Crystal & Space group & Case & Functional & Remark & Result \\
\hline
GaLi$_{3}$O$_{8}$P$_{2}$ & C2/m & - & r2SCAN & - & lowest zone-centre optic mode frequency (negative when imaginary) 154.8 1/cm; average electronic part of the relative permittivity 2.842; mean long-wavelength refractive index 1.686 \\
Rb₂KTlI₄ & P2/m & uniaxial strain ∥ [100]: +2.4% & DD-r²SCANH & - & calculated band gap 5.60 eV \\
NiSiV & C2/m & - & r2SCAN & - & average V-site bond length (16 nearest neighbors) 2.803 Å \\
LaZnGe & P4/nmm & - & PET-OMAD-S (machine-learned potential) & - & elastic stiffness constant C$_{44}$ 24.65 GPa; VRH Poisson's ratio 0.293; longitudinal wave speed c$_{L}$ in a polycrystal 3.899 km s⁻¹; polycrystalline transverse sound velocity 2.111 km s⁻¹; elastic-constant Debye temperature T$_{D}$ 247.8 K \\
LaMo$_{2}$N$_{6}$Y & Amm2 & biaxially strained by -1.5% in the (010) plane & PBEsol & - & volume 13.8 Å^3/atom \\
CdMgS$_{4}$Zn$_{2}$ & Cm & +2.4% equibiaxial strain in (001), other strain components zero & r2SCAN & - & average nearest-neighbor distance 2.408 Å; shortest Cd–neighbor distance in the first coordination shell 2.553 Å; longest Cd–X distance (X = first-shell neighbor) 2.575 Å \\
BaPdGe2 & R-3m & - & r2SCAN & - & a-axis length 4.308 Å; lattice parameter c 17.85 Å; ρ 6.757 g/cm3; average nearest-neighbor distance 2.782 Å \\
COZr$_{2}$ & R-3m & - & PBEsol & - & D(E) averaged from about 0.2 eV below to about 0.2 eV above E$_{F}$ 0.296 states/eV per atom; Fermi-surface average of v$_{F}$ 6.860 10⁵ m/s; polycrystalline shear modulus in the Voigt-Reuss-Hill approximation 121.5 GPa; E$_{Hill}$ 307.0 GPa; elastic stiffness constant C$_{11}$ 388.1 GPa; elastic stiffness constant C$_{12}$ 135.7 GPa \\
L10 IrTa & - & ε_[100] = +1.5%, uniaxial & PET-OMAD-S (machine-learned potential) & without LO-TO splitting & highest Γ-point phonon frequency 180 1/cm \\
CoIn2 & I4/mcm & - & HSE06 & doubtful; without LO-TO splitting & highest Γ-point phonon frequency 237 1/cm \\
Al$_{2}$CuTa$_{3}$ & P2/m & - & r2SCAN & - & D(E) averaged from about 0.2 eV below to about 0.2 eV above E$_{F}$ 0.495 states/eV per atom; intraband plasma frequency ω$_{p}$ (isotropic average) 4.646 eV; orientationally averaged ρλ figure of merit 12.66 10⁻¹⁶ Ω m² \\
PdPt$_{3}$Zn$_{4}$ & P4/mmm & - & PET-OMAD-S (machine-learned potential) & - & volume 13.9 Å^3/atom \\
Ca2HgP2 & I4/mmm & on the lattice of Sr2HgP2 & BLYP & - & calculated band gap 0.79 eV \\
InGaAl3As5 & Imm2 & - & PBEsol & doubtful & average electronic part of the relative permittivity 11.20; mean long-wavelength refractive index 3.346 \\
Yb2ScInO & P4/mmm & - & OFR2 & - & volume 19.4 Å^3/atom \\
Co$_{3}$Ga$_{3}$Hf$_{2}$Ni$_{3}$Zr & Imm2 & - & PET-OMat-S (machine-learned potential) & - & volume 14.0 Å^3/atom \\